## GaAs, Sn-vacancy pair (Sn_Ga–V_As), charge +1, spin 1/2, about Cs symmetry, nucleus: Sn with 3 As at 2.71 to 2.73 Å, part of the defect, 3.32 Å from the atom with the most spin
DD-PBE0 on HSE06 geometries results
remark: this charge is never the stable one
net spin on the atom (in its Voronoi cell): 0.086 electrons